{"compound": "tetragonal PrDyBiO4Cl", "space_group": "P4mm, No. 99", "method": "hybrid DFT (HSE06)", "formation energy [eV/atom]": -2.70}
{"compound": "monoclinic Rb2SnTe4", "space_group": "P2_1/c, No. 14", "method": "r2SCAN+rVV10", "formation energy [eV/atom]": -0.71}
{"compound": "monoclinic Pd5Ga4O16", "space_group": "C2/m, No. 12", "method": "DFT (r2SCAN)", "formation energy [eV/atom]": -1.08}
{"compound": "Sr2CeHfO6", "space_group": "P21/c", "method": "DFT (r2SCAN)", "formation energy [eV/atom]": -3.52}
{"compound": "tetragonal KLa2Mn2O7", "space_group": "I4/mmm, No. 139", "method": "DFT (r2SCAN)", "formation energy [eV/atom]": -2.77}
{"compound": "tetragonal NiZnAl4", "space_group": "P4/mcc, No. 124", "method": "DFT (r2SCAN)", "formation energy [eV/atom]": -0.23}
{"compound": "Rb2GaAlSn4", "space_group": "I-42d", "method": "DFT (r2SCAN)", "formation energy [eV/atom]": -0.17}
{"compound": "V2Cr2SiB6", "space_group": "Cmmm", "method": "DFT (r2SCAN)", "formation energy [eV/atom]": -0.57}